First-principles data

r2SCAN gives a Ga atom (bonded to 4 O; 3.55 Å from the defect) at an O vacancy holding two H (charge +2; as one H on metal and a hydroxyl; the missing O was bonded to 2 In and 2 Zn; nearest metals In at 2.0 Å, In at 2.2 Å, Zn at 2.2 Å, Zn at 2.3 Å and Ga at 3.4 Å) in amorphous InGaZnO4 of low density (5.24 g/cm³) (remark: such values missed their lab check; a learned potential made the glass) a C_Q(⁷¹Ga) of -23.6 MHz and an electric-field-gradient (EFG) asymmetry η of 0.88.